| formula | symmetry | system | functional | remark | calculated band gap [eV] | expt. |
|---|---|---|---|---|---|---|
| TiWAs2 | Imm2 | -0.5% biaxial strain in the (010) plane | HSEsol | doubtful: the step to a band edge, which was taken from another method's bands, may not hold here | 0.00 | - |
| SiC | Pmm2 | +2.4% biaxial strain in the (010) plane | revPBE | - | 0.00 | unstrained SiC (6H): band gap = 3.0 eV (indirect, approximate) |
| ordered Mg0.25Cd0.25Zn0.5Se | Pm, #6 | +1.6% biaxial strain parallel to (001) | HSE06@PBE | - | 1.89 | - |
| cubic KCdF3 | - | at 1.5 GPa | HSE06 hybrid DFT | - | 5.10 | - |
| Pt2Si | I4/mmm | +1% uniaxial strain along [001] | DFT (PBE) | - | 0.00 | - |
| As1 I1 W1 | P-6m2, #187 | - | rev-vdW-DF2 | - | 0.00 | - |
| Ti2VPt | Fm-3m | - | LDA (VWN) | - | 0.00 | - |
| C1 N2 Nb3 | Pmmm, #47 | - | DFT (PBEsol) | - | 0.00 | - |